DFT results

At the revPBE level, ordered CoGe0.5Si0.5 (space group No. 31) shows a total magnetic moment per atom of 0.14 Bohr magnetons per atom.
At the r²SCAN level, Sr2CrGaO5 (space group Ima2) shows a total magnetic moment per atom of 0.00 Bohr magnetons per atom.
According to HSEsol, WReSe4 (space group No. 187) has a total magnetic moment per atom of 0.17 Bohr magnetons per atom.
According to PBEsol, PbBiFeTiO6 (space group Imm2) (-0.5% biaxial strain in the (100) plane) has a total magnetic moment per atom of 0.50 Bohr magnetons per atom.